Calculated properties

## Cl6NaZr2 in #162
SCAN results
remark: doubtful: it includes the strain energy of another functional's geometry
E_form: -1.89 eV/atom

## C2SiTi in #26
r2SCAN meta-GGA results
E_form: -0.28 eV/atom

## Hg4SeSnTe4 in #44
HSE06 hybrid DFT results
E_form: -0.22 eV/atom

## Mo3NbCN3 in Amm2
r2SCAN meta-GGA results
E_form: -0.42 eV/atom

## CaCoCuSi2 in #119
SevenNet-0 (machine-learned potential) results
E_form: -0.51 eV/atom

## silicon dioxide (SiO2) in #141
HSE06 hybrid DFT results
E_form: -2.74 eV/atom
lab value: SiO2 (phase not stated): formation enthalpy -910.7 kJ/mol, or -3.146 eV/atom (298 K)

## Fe2Co5 in Immm
HSE06 hybrid DFT results
remark: doubtful: it includes the strain energy of another functional's geometry
E_form: -0.09 eV/atom

## Ag3Al3Ba2SrY3 in #44
BLYP results
remark: doubtful: it includes the strain energy of another functional's geometry
E_form: -0.26 eV/atom